{"compound": "YNiZn₄ intermetallic", "space_group": "Cccm, orthorhombic", "method": "DFT-r2SCAN", "shear modulus μ [GPa]": 53, "modulus of elasticity [GPa]": 136}
{"compound": "Gd2IrO5", "space_group": "P4/ncc", "method": "r2SCAN+rVV10", "remark": "the magnetic order is undecided", "net magnetization [μ_B/atom]": 1.44}
{"compound": "AuGeP", "space_group": "R3m", "method": "r2SCAN+rVV10", "formation energy per atom [eV per atom]": -0.09}
{"compound": "barium zirconium nitride (BaZrN₂)", "space_group": "P4/nmm, tetragonal", "method": "diffusion Monte Carlo on cohesion (with LDA's fixed nodes, against r2SCAN)", "DMC correction to the cohesive energy [eV per atom]": 0.01}
{"compound": "WN2", "space_group": "P-6m2", "method": "DFT-PBEsol", "net magnetization [μ_B/atom]": 0.00}
{"compound": "C₂Cr₅Se", "space_group": "P2₁, monoclinic", "method": "DFT-r2SCAN", "mean atomic volume [Å3/atom]": 12.8}
{"compound": "AgZn2(PO4)2", "space_group": "I4cm", "method": "DFT-r2SCAN", "bulk modulus B_0 [GPa]": 79}
{"compound": "PrPtSn intermetallic", "space_group": "F4̄3m, cubic", "method": "DFT-r2SCAN", "remark": "4f moments left out", "net magnetization [μ_B/atom]": 0.21}